Calculated properties

[DFT (LDA)] ordered GaSe₀.₇₅S₀.₂₅ in Imm2, orthorhombic, neutral vacancy on the gallium sublattice (site 1 of 4), 32-atom cell (remark: doubtful): total spin magnetic moment of the cell = 0.389 Bohr magnetons, largest atomic spin magnetic moment = 0.095 Bohr magnetons
[LAK] ordered W₀.₅Mo₀.₅S₂ in P6̄m2, hexagonal, substitutional scandium impurity at the tungsten site, 1 in 4 (remark: doubtful: the moment doesn't fit the electron count, so bands are partly filled on this k-mesh): total spin magnetic moment of the cell = 2.065 Bohr magnetons, largest atomic spin magnetic moment = 0.483 Bohr magnetons
[LAK] WMoSe2Te2 in P3m1, neutral Te vacancy (next to 3 Mo), 24-atom cell: total spin magnetic moment of the cell = 0.001 Bohr magnetons, largest atomic spin magnetic moment = 0.002 Bohr magnetons
[r2SCAN+D3(BJ)] demicheleite-(Cl) (BiSCl) in Pnma, P substituting for S, 12.5% P: total spin magnetic moment of the cell = 0.999 Bohr magnetons, largest atomic spin magnetic moment = 0.328 Bohr magnetons
[DFT-PBE] manganese silicon nitride (MnSiN₂) in Pna2₁, orthorhombic, substitutional bismuth impurity at the silicon site, 1 in 8: total spin magnetic moment of the cell = 1 Bohr magnetons, largest atomic spin magnetic moment = 4.038 Bohr magnetons
[DFT-PBEsol] MnSO4 in Cmcm, N substituting for O (3-fold site), 4.17% N: total spin magnetic moment of the cell = 29 Bohr magnetons, largest atomic spin magnetic moment = 3.977 Bohr magnetons
[DFT-PBEsol] HfSiO4 in F-43m, Ga substituting for Si, 1 in 4: total spin magnetic moment of the cell = 1 Bohr magnetons, largest atomic spin magnetic moment = 0.094 Bohr magnetons
[AM05] CdHgSTe in P3m1, trigonal, substitutional vanadium impurity at the cadmium site, under +0.8% of biaxial strain in the (0001) plane (on the ordered crystal's own axes), 25% V (remark: doubtful: the moment doesn't fit the electron count, so bands are partly filled on this k-mesh): total spin magnetic moment of the cell = 2.542 Bohr magnetons, largest atomic spin magnetic moment = 2.091 Bohr magnetons